Simulation summary

compound	symmetry	functional	excess of the smallest direct bandgap over the fundamental bandgap at the DD-r2SCANH level [eV]
monoclinic YSbO4	P21/c	DD-r2SCANH with spin-orbit coupling	0.04
rhombohedral InCdSbTe	R3m	DD-r2SCANH with spin-orbit coupling	0.00
rhombohedral BiAlB2O6	R-3	DD-r2SCANH with spin-orbit coupling	0.15
CuTaO3	C2/m	DD-r2SCANH with spin-orbit coupling	0.04